Simulation summary

| Compound | Space group | Method | Result | experiment |
|---|---|---|---|---|
| cubic NaScPt₂ | Fm3̄m | r2SCAN | mass per unit volume 11.13 g/cc; crystal binding energy relative to isolated atoms 4.87 eV/atom; D(E_F) 0.35 per eV per atom | - |
| rhombohedral Rh₆Al₅Si₂ | R3̄m | r2SCAN | mass per unit volume 7.57 g/cc; energy relative to competing phases 46 meV per atom; crystal binding energy relative to isolated atoms 5.59 eV/atom; D(E_F) 0.26 per eV per atom | - |
| rhombohedral Rb₄(O₂)₃ | R3c | r2SCAN | mass per unit volume 3.72 g/cc; energy relative to competing phases -7 meV per atom; crystal binding energy relative to isolated atoms 3.02 eV/atom; D(E_F) 0.48 per eV per atom | Rb4(O2)3 (I-43d): density 3.53 g/cm³ (273 K) |
| ErMgRuH6 | F-43m | r2SCAN | mass per unit volume 6.28 g/cc; energy relative to competing phases 48 meV per atom; D(E_F) 0.28 per eV per atom | - |